First-principles data

TiHfBr6 (P-31m) was studied in HSE06+D3(BJ), where its largest spin moment on one atom equals 0.010 μB. A neutral H_i center in PH4Br (P4/nmm) (supercell of 48 atoms) was studied in LDA (remark: doubtful: differences from other cells or methods may come from unequal k-meshes, smearings or other settings), where its largest spin moment on one atom equals 0.576 μB.